First-principles data

Compound	Symmetry	Case	Method	Frequency of the lowest Γ-point optical mode (negative values denote imaginary frequencies) [cm^-1]
ZrNbCrN3	Imm2, orthorhombic	-	SevenNet-0 (machine-learned potential)	111.6
InAl3O6	R3, rhombohedral	-	SevenNet-0 (machine-learned potential)	164.9
Cu4In3AlO8	P2/m, monoclinic	-	MACE-MPA-0 (machine-learned potential)	39.39
Cd2SeTe	P3m1, trigonal	-1.5% biaxial strain in the (11-20) plane	PET-MAD-S 1.6 (machine-learned potential)	29.68
Ti3TaCo8	R3m, rhombohedral	-	EAM (force field)	62.85
InGa2N2Bi	P3m1	-	PET-OMAD-S (machine-learned potential)	22.87
Rb2CaH4	I4/mmm, tetragonal	-1% biaxial strain in the (110) plane	PBEsol	57.74
WRu6	I4/mmm	-	PET-OMat-S (machine-learned potential)	81.33